Simulation summary

Calculations on CRh$_{3}$Tb (space group Pm-3m, #221) with DFT-r2SCAN yield a bulk modulus of 214 GPa.
With r2SCAN+rVV10, we obtain for CaSr$_{4}$Te$_{5}$ (space group I4/mmm, #139) a bulk modulus of 37 GPa.
Calculations on B$_{2}$Ca$_{2}$Pd$_{6}$PtSr (space group R-3m, #166) with DFT-r2SCAN yield a bulk modulus of 116 GPa.
With DFT-r2SCAN, we obtain for CuS$_{2}$Y (space group Pnma, #62) a bulk modulus of 77 GPa.
With DFT-r2SCAN, we obtain for SrCu5P2 (space group Immm) a bulk modulus of 105 GPa.
Calculations on Ga$_{6}$Mg (space group P4/mmm, #123) with DFT-r2SCAN yield a bulk modulus of 58 GPa.
With DFT-r2SCAN, we obtain for Bi$_{8}$La$_{10}$O$_{27}$ (space group P1, #1) a bulk modulus of 62 GPa.
Calculations on ScSn$_{6}$V$_{6}$ (space group P6/mmm, #191) with DFT-r2SCAN yield a bulk modulus of 128 GPa.
Calculations on CoFeP$_{2}$Sr (space group I-4m2, #119) with DFT-r2SCAN yield a bulk modulus of 104 GPa.
Calculations on 3C-BaO$_{3}$Os with DFT-r2SCAN yield a bulk modulus of 196 GPa.
Calculations on WMoB2 (space group I41md) with DFT-r2SCAN yield a bulk modulus of 344 GPa.
With DFT-r2SCAN, we obtain for Hf$_{2}$NPd (space group Cmcm, #63) a bulk modulus of 200 GPa.